First-principles data

[r2SCAN on HSE06 geometries] α-GaN, interstitial tungsten atom (W_i), charge +3, spin 1/2, about Cs symmetry, nucleus: W with 5 N at 1.97 to 2.49 Å and 1 Ga at 2.40 Å, part of the defect and with the most spin (remark: transition-metal guests' couplings missed their lab check; the orbital term is left out, and may be large; the isotropic part lacks core polarization; in a test radical the isotropic part was over 25% off the all-electron value): anisotropic ¹⁸³W hyperfine coupling constant b (A∥ = a + 2b) = -25.6 MHz
[HSE06] baddeleyite-type HfO2, interstitial tungsten atom (W_i), charge +3, spin 1/2, about C1 symmetry, nucleus: W with 7 O at 2.03 to 2.28 Å and 1 Hf at 2.52 Å, part of the defect and with the most spin (remark: transition-metal guests' couplings missed their lab check; the orbital term is left out, and may be large; the isotropic part lacks core polarization; in a test radical the isotropic part was over 25% off the all-electron value): anisotropic ¹⁸³W hyperfine coupling constant b (A∥ = a + 2b) = 27.9 MHz
[HSE06] 4H-SiC (P63mc), W on Si's site, 4H polytype, charge 0, spin 1, on the quasi-cubic site of Si, about C3v symmetry, nucleus: W with 4 C at 2.02 to 2.07 Å, part of the defect and with the most spin (remark: transition-metal guests' couplings missed their lab check; the orbital term is left out, and may be large; the isotropic part lacks core polarization; in a test radical the isotropic part was over 25% off the all-electron value): anisotropic ¹⁸³W hyperfine coupling constant b (A∥ = a + 2b) = 4.49 MHz
[HSE06] Si-I, interstitial tungsten atom (W_i), charge +1, spin 1/2, about C3v symmetry, nucleus: W with 10 Si at 2.43 to 2.79 Å, part of the defect and with the most spin (remark: transition-metal guests' couplings missed their lab check; sensitive to the k-mesh; rough, as it's sensitive to the k-mesh; the orbital term is left out, and may be large; the isotropic part lacks core polarization; in a test radical the isotropic part was over 25% off the all-electron value): anisotropic ¹⁸³W hyperfine coupling constant b (A∥ = a + 2b) = 9.61 MHz
[HSE06] α-Al2O3, interstitial tungsten atom (W_i), charge +1, spin 1/2, about Ci symmetry, nucleus: W with 6 O at 2.13 to 2.15 Å and 2 Al at 2.28 Å, part of the defect and with the most spin (remark: transition-metal guests' couplings missed their lab check; the orbital term is left out, and may be large; the isotropic part lacks core polarization; in a test radical the isotropic part was over 25% off the all-electron value): anisotropic ¹⁸³W hyperfine coupling constant b (A∥ = a + 2b) = 21.9 MHz